{"compound": "thermal atomic layer deposition of tungsten on tungsten (110) by alternating exposures to first W((CH3)3CN)2(N(CH3)2)2 and then SiH(CH3)3", "system": "doses: 10 Pa for 2 s then 100 Pa for 10 s, with 5 s purges", "method": "a mean-field microkinetic model on r2SCAN+rVV10//rev-vdW-DF2 (worse than guessing on published processes)", "remark": "this model missed its lab check; the model has no sink for the precursor's carbon, so any that stays limits growth; no growth of W, with solid C favoured; that may be false, as this functional puts deposition too far uphill", "net W growth per cycle (100 °C) [atoms/nm²]": 0.00, "net W growth per cycle (200 °C) [atoms/nm²]": 0.00, "net W growth per cycle (300 °C) [atoms/nm²]": 0.00, "net W growth per cycle (400 °C) [atoms/nm²]": 0.00}